DFT results

LAK on r²SCAN geometries run on non-crystalline InGaZnO4, Ga atom (bonded to 5 O; 3.94 Å from the defect) at interstitial H (charge -1; as H on metal; nearest metals Ga at 1.6 Å, Zn at 1.8 Å, Zn at 2.9 Å, Ga at 3.1 Å and Zn at 3.5 Å) (remark: such values missed their lab check; a learned potential made the glass; usually not the lowest form at this charge; includes a lasting rearrangement of the glass) finished: quadrupole coupling C_Q of ⁷¹Ga = 15.9 MHz